Calculated properties

1. Bi(01-12)/MgO(100): r2SCAN+rVV10 with HSE06 band edges (remark: this method failed a lab check: a barrier's change between two metals on one substrate) electron Schottky barrier 4.25 eV, hole Schottky barrier 2.44 eV
2. IrGe<sub>4</sub>(10-10) on an Ag<sub>2</sub>ZnSiS<sub>4</sub>(010) substrate: r2SCAN+rVV10 (remark: this method failed a lab check: work of separation) ideal work of separation (W<sub>sep</sub>) 0.94 J m-2